First-principles data

With r2SCAN+rVV10, we obtain for non-crystalline SiH (atomic ratio Si:H = 82:18, 2.341 g/cc) (remark: a learned potential made the glass) a harmonic heat capacity at 500 K of 0.914 J/(g K) and a harmonic heat capacity at 600 K of 0.947 J/(g K).
With r2SCAN+rVV10, we obtain for amorphous Sb59S29Te12 (remark: a learned potential made the glass) a harmonic heat capacity at 100 K of 0.191 J/(g K), a harmonic heat capacity at 150 K of 0.221 J/(g K), a harmonic heat capacity at 200 K of 0.235 J/(g K), a harmonic heat capacity at 250 K of 0.243 J/(g K), a harmonic heat capacity at 300 K of 0.247 J/(g K) and a harmonic heat capacity at 400 K of 0.252 J/(g K).